| formula | symmetry | functional | result |
|---|---|---|---|
| KCeSe₄ | P4/nbm | HSE06 hybrid DFT | theoretical least direct gap 2.09 eV |
| BaAg2Sn2 | C2/m | r2SCAN meta-GGA | nearest neighbours (Ag–Sn) 2.81 Å; nearest neighbours (Ba–Sn) 3.70 Å |
| TiNbNi | Fddd | r2SCAN meta-GGA | nearest neighbours (Ni–Ni) 2.42 Å; nearest neighbours (Ti–Ni) 2.52 Å; nearest neighbours (Nb–Ni) 2.65 Å |
| Hg(NH₂)Cl | Pmma | r2SCAN+rVV10 | mean Bader basin volume (Hg) 22.9 Å³; mean Bader basin volume (N) 14.3 Å³; mean Bader basin volume (H) 3.2 Å³; mean Bader basin volume (Cl) 31.0 Å³ |
| Sc₃CuAl₃Sn₂ | P-62m | r2SCAN meta-GGA | width of hyperbolic range 0.00 eV; mean interband ε2 from 800 to 2500 nm 23 |
| Mn₃O₄F₂ | P2₁/c | r2SCAN+U | hole mass (at 7° from the normal to the bc plane) 3.1 m_e; hole mass (along b) 3.3 m_e; hole mass (at 7° from c) 5.7 m_e |
| TlSnIF2 | P21/m | r2SCAN+rVV10 | electron effective mass 0.59 m_e |
| V2MnRh9 | P4/mmm | r2SCAN meta-GGA | mean Bader charge (V) 1.30 e; mean Bader charge (Mn) 0.89 e; mean Bader charge (Rh) -0.39 e |
| half-Heusler MnNiAs | - | r2SCAN meta-GGA | plasma frequency 4.95 eV; rms Fermi velocity 6.88 ×10⁵ m/s; resistivity times mean free path 14.4 ×10⁻¹⁶ Ω m²; spin polarisation of current 97 % |
| Li2C2O2N8·4H2O | P-1 | r2SCAN+SOC | valence spin splitting 0.00 meV; valence spin splitting coefficient α 0.00 eV Å; conduction spin splitting 0.00 meV; conduction spin splitting coefficient α 0.00 eV Å |
| CaPd₂Zn₂ | I4/mmm | r2SCAN meta-GGA | field gradient Vzz (Ca) 2.55 ×10²¹ V/m²; field gradient's asymmetry (Ca) 0.00; quadrupole coupling size (Ca) 2.52 MHz; highest NQR line (Ca) 0.539 MHz; field gradient Vzz (Pd) -5.52 ×10²¹ V/m²; field gradient's asymmetry (Pd) 0.00 |
| LaSiF | Cmcm | r2SCAN meta-GGA | states at the Fermi level per eV per atom of its element (La 5d) 0.35; states at the Fermi level per eV per atom of its element (La 4f) 0.066; states at the Fermi level per eV per atom of its element (Si 3p) 0.092; states at the Fermi level per eV per atom of its element (F 2p) 0.013 |
| V₆O₅F₁₉ | P1 | r2SCAN+U+rVV10 | electrons per atom (filled shells, V 3d) 2.7; band centre from the valence band top (filled shells, V 3d) -4.67 eV; electrons per atom (filled shells, O 2p) 4.5; band centre from the valence band top (filled shells, O 2p) -3.38 eV; electrons per atom (filled shells, F 2p) 5.4; band centre from the valence band top (filled shells, F 2p) -3.73 eV |
| CdFe2Br8 | C2/m | r2SCAN+U+rVV10 shifted to the HSE06 gap | refractive index at 589 nm (along b) 2.06; refractive index at 589 nm (at 12° from c) 2.20; refractive index at 589 nm (at 16° from a) 2.29 |
| Ba₃Cu₂Sb₄ | C2/m | r2SCAN+rVV10 | elastic constant (C44) 21.1 GPa; elastic constant (C55) 23.4 GPa; elastic constant (C66) 22.1 GPa; elastic constant (C15) 0.8 GPa; elastic constant (C25) -10.2 GPa; elastic constant (C35) -2.9 GPa |
| Ti₃WC₄ | I4/mmm | r2SCAN meta-GGA | interband ε2 (3 eV) 17; interband ε2 (5 eV) 12 |